First-principles data

rev-vdW-DF2 predicts that the atomic B adsorbate on the Si-terminated PtSi (011) facet (axis convention b < a < c, θ(B) = 1.3 nm⁻², most favourable site) (remark: this method missed its lab check on pure metals; metastable, as a structure with a displaced host atom lies lower) has an adsorption energy (B taken from gaseous BH3 minus 3/2 H2, negative if exothermic) of 0.39 eV.